Simulation summary

B2 Ba1 Cd1 O6 Sr1 [Cm, monoclinic] by DFT-PBEsol (remark: without LO-TO splitting) -> top zone-centre optical mode 1239 cm⁻¹
CdMg3ZnS2Te3 [Cm], -0.8% biaxial strain in the (001) plane by DFT-PBEsol (remark: without LO-TO splitting) -> top zone-centre optical mode 347 cm⁻¹
Ag1 Pd1 S4 V2 [P3̄m1, trigonal] by DFT-PBEsol (remark: without LO-TO splitting) -> top zone-centre optical mode 533 cm⁻¹
C3 Nb1 V1 W1 [I4mm, tetragonal] by DFT-r2SCAN (remark: without LO-TO splitting) -> top zone-centre optical mode 754 cm⁻¹
LaAuGa6 [P4/mmm], +2% biaxial strain in the (100) plane by DFT-HSE06 (remark: without LO-TO splitting) -> top zone-centre optical mode 247 cm⁻¹
Cu1 In1 Te2 [I4̄2d, tetragonal], uniaxial strain ∥ [100]: -3%, transverse dimensions constant by DFT-PBEsol (remark: without LO-TO splitting) -> top zone-centre optical mode 195 cm⁻¹
Ga3 Pd2 Sc3 Si1 [P6̄2m, hexagonal] by PET-OMAD-S (machine-learned potential) (remark: without LO-TO splitting) -> top zone-centre optical mode 287 cm⁻¹
Cd1 Mg1 S2 [R3m, rhombohedral] by DFT-r2SCAN (remark: without LO-TO splitting) -> top zone-centre optical mode 340 cm⁻¹